{"compound": "NiAs-type palladium antimonide", "system": "face: (0 0 1), rich: Sb", "method": "r2SCAN+rVV10", "surface energy of the most stable (001) termination in the Sb-rich limit [J m-2]": 0.74, "work function Φ of the lowest-energy (001) surface termination at the Sb-rich limit [eV]": 4.79}